Calculated properties

An O atom (bonded to 1 In and 2 Ga at 1.79 to 2.25 Å) in amorphous InGaZnO4 (cooled at 3 K/ps) (defect-free, quenched sample 3) was studied in r2SCAN (remark: such values missed their lab check; a learned potential made the glass), where its ¹⁷O C_Q equals 4.95 MHz and its electric field gradient asymmetry parameter equals 0.80.